First-principles data

LAK on r2SCAN geometries predicts that an H atom (neighbours Ga at 1.69 Å (which has 4 O), Ga at 1.85 Å (4 O); nearest O at 2.60 and 2.79 Å) at an O vacancy holding two H (charge +2; as one H on metal and a hydroxyl; the missing O was bonded to 2 Ga and 1 Zn; nearest metals Ga at 1.9 Å, Ga at 1.9 Å, Zn at 2.6 Å, In at 3.6 Å and Ga at 3.8 Å) in low-density non-crystalline InGaZnO₄ (mass density 5.24 g/cm³) (remark: such values missed their lab check, which had only other elements; a learned potential made the glass) has a quadrupole coupling C_Q of ²H of 0.075 MHz and a field-gradient asymmetry η of 0.10.